DFT results

spinel Ge3N4 by revTPSS (remark: doubtful: it includes the strain energy of another functional's geometry) → ΔE relative to P63/m -9.46 meV per atom
β-Si3N4 (P63/m), initial structure: P63 by DFT-LDA → ΔE relative to P63/m 0.00 meV per atom